DFT results

As measured, TiNi3 (P63/mmc) has a formation enthalpy of -140.16 kJ/mol (298 K). With PBEsol, we obtain for η-TiNi3 [P63/mmc] a ΔE$_f$ of -0.51 eV atom⁻¹.

With vdW-DF-cx, we obtain for monoclinic K$_4$GeP$_4$S$_{12}$ [C2/c] a ΔE$_f$ of -0.70 eV atom⁻¹.

Calculations on orthorhombic CdTmCsTe$_3$ [Cmcm] with BEEF-vdW yield a ΔE$_f$ of -1.08 eV atom⁻¹.

Calculations on monoclinic V$_2$NaO$_4$ [C2/c] with PBE yield a ΔE$_f$ of -2.24 eV atom⁻¹.

With r2SCANh, we obtain for CdSc2S4 [Fd-3m] a ΔE$_f$ of -1.87 eV atom⁻¹.

With revPBE, we obtain for orthorhombic SmCsGeSe$_4$ [P2$_1$2$_1$2$_1$] a ΔE$_f$ of -1.14 eV atom⁻¹.

Calculations on sillenite Bi$_{12}$GeO$_{20}$ with HSE06 yield a ΔE$_f$ of -1.19 eV atom⁻¹.

With vdW-DF2, we obtain for monoclinic Sn$_2$P$_2$Se$_6$ [P2$_1$/c] (remark: it relaxed far from the starting structure) a ΔE$_f$ of -0.23 eV atom⁻¹.